Simulation summary

## Sc4FeGa3 (space group P4/mmm), (110) surface, 9.1 Å film
r2SCAN+rVV10 results
density of states N(E) averaged over approximately EF ± 0.2 eV: 0.609 states/eV per atom
spin polarisation of the electronic states near the Fermi level: 3.60 %
largest local magnetic moment (spin contribution): 2.870 μ_B

## (101)-oriented HfMnAu₄ surface (space group P4/mmm, no. 123), 9.6 Å film
DFT (PBEsol) results
density of states N(E) averaged over approximately EF ± 0.2 eV: 0.577 states/eV per atom
spin polarisation of the electronic states near the Fermi level: -18.30 %
largest local magnetic moment (spin contribution): 4.071 μ_B

## Zr₂WVC₄, (11-20) thin film, about 8 Å thick
optB88-vdW results
density of states N(E) averaged over approximately EF ± 0.2 eV: 0.408 states/eV per atom

## Zr2BTe (space group P63/mmc)
DFT-LDA results
density of states N(E) averaged over approximately EF ± 0.2 eV: 0.529 states/eV per atom

## La₄PdAg₃ (space group P4/mmm, no. 123)
v2-sregTM results
density of states N(E) averaged over approximately EF ± 0.2 eV: 1.195 states/eV per atom

## MoIr₃ (space group P6₃/mmc, no. 194)
mBEEF results
density of states N(E) averaged over approximately EF ± 0.2 eV: 0.564 states/eV per atom

## Y2ZrZn3 (space group P-3m1)
DFT-LDA results
density of states N(E) averaged over approximately EF ± 0.2 eV: 1.073 states/eV per atom

## (110)-oriented HfPd₂Au surface (space group P4/mmm, no. 123), 4.8 Å film
r2SCAN+SOC results
remark: doubtful
density of states N(E) averaged over approximately EF ± 0.2 eV: 0.462 states/eV per atom

## (110)-oriented Sc₃PdNi₂ surface (space group P4/mmm, no. 123), 8.9 Å film
DFT (r2SCAN) results
density of states N(E) averaged over approximately EF ± 0.2 eV: 0.613 states/eV per atom

## (010)-oriented La₂PtSn₂ surface (space group C2/m, no. 12), 7.0 Å film
DFT (r2SCAN) results
density of states N(E) averaged over approximately EF ± 0.2 eV: 0.708 states/eV per atom

## Hf₄CuZn₃ (space group P4/mmm, no. 123)
hybrid DFT (HSE06) results
density of states N(E) averaged over approximately EF ± 0.2 eV: 0.582 states/eV per atom

## CaIn2SnBi2 (space group Pmc21), (110) surface, 12.7 Å film
hybrid DFT (HSE06) results
density of states N(E) averaged over approximately EF ± 0.2 eV: 0.273 states/eV per atom

## NiSi2 (space group Fm-3m), (311) surface, 14.6 Å film
DFT (r2SCAN) results
density of states N(E) averaged over approximately EF ± 0.2 eV: 0.191 states/eV per atom

## (110)-oriented Hf₂ZrTaSi₂ surface (space group Fmm2, no. 42), 4.5 Å film
hybrid DFT (HSE06) results
density of states N(E) averaged over approximately EF ± 0.2 eV: 0.747 states/eV per atom

## (110)-oriented Sc₃ZnN surface (space group Cmcm, no. 63), 6.3 Å film
DFT (r2SCAN) results
density of states N(E) averaged over approximately EF ± 0.2 eV: 0.834 states/eV per atom

## half-Heusler ScPtSn
PBEsol+SOC results
density of states N(E) averaged over approximately EF ± 0.2 eV: 0.867 states/eV per atom
Fermi velocity averaged over the Fermi surface: 3.256 10⁵ m/s

## Hf3Ru2Ni (space group P4/mmm), (110) surface, 11.3 Å film
DFT (r2SCAN) results
density of states N(E) averaged over approximately EF ± 0.2 eV: 0.701 states/eV per atom

## AuCu (space group I41/amd), (110) surface, 12.0 Å film
DFT (PBEsol) results
density of states N(E) averaged over approximately EF ± 0.2 eV: 0.288 states/eV per atom

## Dy₂CuGa (space group P4/mmm, no. 123)
DFT (r2SCAN) results
remark: not the ground state
density of states N(E) averaged over approximately EF ± 0.2 eV: 2.601 states/eV per atom
Fermi velocity averaged over the Fermi surface: 0.968 10⁵ m/s
spin polarisation of the electronic states near the Fermi level: -76.04 %
largest local magnetic moment (spin contribution): 4.843 μ_B

## (110)-oriented Ti₅Mo surface (space group P-1, no. 2), 5.3 Å film
DFT-LDA results
density of states N(E) averaged over approximately EF ± 0.2 eV: 1.443 states/eV per atom

## (10-10)-oriented D019 Ni₃Sn surface, 13.6 Å film
hybrid DFT (HSE06) results
density of states N(E) averaged over approximately EF ± 0.2 eV: 0.432 states/eV per atom

## (10-10)-oriented Hf₆VAs₂ surface (space group P-62m, no. 189), 6.4 Å film
hybrid DFT (HSE06) results
density of states N(E) averaged over approximately EF ± 0.2 eV: 0.854 states/eV per atom

## TaNbCrRu (space group P4mm), (110) surface, 8.7 Å film
DFT (PBEsol) results
density of states N(E) averaged over approximately EF ± 0.2 eV: 1.063 states/eV per atom

## MnBSi (space group P21/m)
mBEEF results
density of states N(E) averaged over approximately EF ± 0.2 eV: 0.153 states/eV per atom